PBEsol predicts that the point defect Vac_Ni (q = 0) (site 2 of 3) in PtNiSi₂ in Pm (24-atom cell) has a density of states within about 0.4 eV of the Fermi energy of 0.307 states/eV per atom.

vdW-DF-C09 predicts that HfZrN2 in P-6m2 has a density of states within about 0.4 eV of the Fermi energy of 0.271 states/eV per atom.

r2SCAN+SOC predicts that the point defect Vac_Ti (q = 0) in TiTaSi₄ in Amm2 (30-atom cell) has a density of states within about 0.4 eV of the Fermi energy of 0.308 states/eV per atom.

PBEsol predicts that the point defect Cᵢ (q = 0) in LiMnAs in P4/nmm (24-atom cell) has a density of states within about 0.4 eV of the Fermi energy of 0.319 states/eV per atom, a net magnetic moment of the simulation cell (spin only) of 0.000 Bohr magnetons and a highest spin moment of any atom of 3.303 Bohr magnetons.